First-principles data

r2SCAN meta-GGA run on ZrRh6Ge4 (P-6m2) finished: bulk modulus B0 = 210 GPa
r2SCAN meta-GGA run on MgHf4Co5 (P4/mmm) finished: bulk modulus B0 = 130 GPa
r2SCAN meta-GGA run on Li3US4 (I4/mmm) finished: bulk modulus B0 = 53 GPa
r2SCAN meta-GGA run on Sc2Pd3In (P-3m1) finished: bulk modulus B0 = 127 GPa
r2SCAN meta-GGA run on CaLaRh2Al4 (Amm2) finished: bulk modulus B0 = 73 GPa
r2SCAN meta-GGA run on GdOs2B2 (Fddd) finished: bulk modulus B0 = 209 GPa
r²SCAN+rVV10 run on ordered AlSb0.75As0.25 (P-43m) finished: bulk modulus B0 = 61 GPa
r2SCAN meta-GGA run on Y2HfIr2In3 (Amm2) finished: bulk modulus B0 = 101 GPa
r2SCAN meta-GGA run on Pt7AlSn2 (I4/mmm) finished: bulk modulus B0 = 188 GPa
r²SCAN+rVV10 run on Bi2Sn2Se5 (P-3m1) finished: bulk modulus B0 = 39 GPa
r2SCAN meta-GGA run on Ti2Ag3 (P4/nmm) finished: bulk modulus B0 = 124 GPa
r2SCAN meta-GGA run on Sr3Al2ZrO9 (P-3m1) finished: bulk modulus B0 = 161 GPa
r2SCAN meta-GGA run on ScHfTi2N4 (P2/m) finished: bulk modulus B0 = 265 GPa
r²SCAN+rVV10 run on InSiTe3 (P-31m) finished: bulk modulus B0 = 27 GPa
r²SCAN+U run on K3TiF6 (P-1) finished: bulk modulus B0 = 37 GPa
r2SCAN meta-GGA run on MgCrON (P4/mmm) finished: bulk modulus B0 = 203 GPa
r2SCAN meta-GGA run on Ta2Fe (I4/mmm) finished: bulk modulus B0 = 207 GPa
r2SCAN meta-GGA run on CaCu6As2 (P4/mmm) finished: bulk modulus B0 = 83 GPa
r2SCAN meta-GGA run on Ti5Ge4 (Pnma) finished: bulk modulus B0 = 138 GPa
r2SCAN meta-GGA run on Zr3RhIr2Al3 (P-62m) finished: bulk modulus B0 = 171 GPa
r²SCAN+rVV10 run on Au2Se (Pn-3m) finished: bulk modulus B0 = 69 GPa
r2SCAN meta-GGA run on CaPd7 (Fm-3m) finished: bulk modulus B0 = 146 GPa
r²SCAN+rVV10 run on Ca2CuO2Br2 (I4/mmm) finished: bulk modulus B0 = 45 GPa
r²SCAN+rVV10 run on bulk Janus 2H-MoSeS finished: bulk modulus B0 = 55 GPa